First-principles data

Formula, Space group, System, Method, Remark, Result
hexagonal VS, P-6m2, "neutral H at an interstitial site, simulation box of 36 atoms", rVV10, -, DOS within ~0.4 eV of EF 0.714 states/eV per atom
YAg6Al4, P-6m2, "In substituting for Ag (11-fold site), 1 in 18", rev-vdW-DF2, doubtful, DOS within ~0.4 eV of EF 0.281 states/eV per atom
La2Au4CuGa3, P-4m2, "Pd substituting for Au (site 3 of 3), 25% Pd", WC, -, DOS within ~0.4 eV of EF 0.574 states/eV per atom
orthorhombic Ba2GaSi3, Fmmm, "neutral Ga self-interstitial, simulation box of 24 atoms", r²SCAN, -, DOS within ~0.4 eV of EF 0.489 states/eV per atom
rhombohedral Cu4BiP10, R3m, "Bi-site Sn, on 1 of 4 sublattice sites", HSE06, -, DOS within ~0.4 eV of EF 0.137 states/eV per atom
tetragonal NbRuCoAl, P4mm, "neutral antisite Al on the Nb sublattice (next to 1 Al, 8 Co and 5 Nb), simulation box of 48 atoms", r²SCAN, not the ground state, DOS within ~0.4 eV of EF 0.453 states/eV per atom; spin polarization P close to the Fermi level 38.23 %; total magnetic moment per cell 13.1 μ_B; max. atomic spin moment ms 1.642 μ_B
Cs2TaF2Br4, C2/m, "neutral F vacancy, 36-atom cell", vdW-DF2, -, DOS within ~0.4 eV of EF 0.392 states/eV per atom
triclinic Ta2WSnS8, P1, "S-site Se (site 4 of 8), on 1 of 16 sublattice sites", LDA, -, DOS within ~0.4 eV of EF 0.364 states/eV per atom